crystal	symmetry	functional	result
Pd₃B (palladium boride)	P6₃22	DFT (r2SCAN)	mean Bader basin volume (Pd) 15.7 Å³; mean Bader basin volume (B) 6.1 Å³
intermetallic Sc₃Ni₂Au	P4/mmm	DFT (r2SCAN)	mean Bader basin volume (Sc) 10.9 Å³; mean Bader basin volume (Ni) 21.1 Å³; mean Bader basin volume (Au) 26.2 Å³
SrAgMnTe₃ (strontium silver manganese telluride)	P2₁/m	r2SCAN+rVV10	mean Bader basin volume (Ag) 20.4 Å³; mean Bader basin volume (Sr) 20.0 Å³; mean Bader basin volume (Mn) 13.5 Å³; mean Bader basin volume (Te) 37.5 Å³
CaLa3GaSi3	Pmm2	DFT (r2SCAN)	mean Bader basin volume (Ca) 15.5 Å³; mean Bader basin volume (La) 25.8 Å³; mean Bader basin volume (Ga) 31.0 Å³; mean Bader basin volume (Si) 28.0 Å³
Zr₃VSe₆ (zirconium vanadium selenide)	R3̄	DFT (r2SCAN)	mean Bader basin volume (Zr) 13.9 Å³; mean Bader basin volume (V) 11.7 Å³; mean Bader basin volume (Se) 29.3 Å³
SrMnB2O5	Pbca	r2SCAN+U	mean Bader basin volume (Sr) 16.2 Å³; mean Bader basin volume (Mn) 10.1 Å³; mean Bader basin volume (B) 1.6 Å³; mean Bader basin volume (O) 14.7 Å³
intermetallic HfAgAu₂	Pmmn	DFT (r2SCAN)	mean Bader basin volume (Hf) 13.2 Å³; mean Bader basin volume (Ag) 16.6 Å³; mean Bader basin volume (Au) 21.0 Å³
intermetallic PaCo₂Ir	P4/mmm	DFT (r2SCAN)	mean Bader basin volume (Pa) 17.1 Å³; mean Bader basin volume (Co) 12.0 Å³; mean Bader basin volume (Ir) 18.7 Å³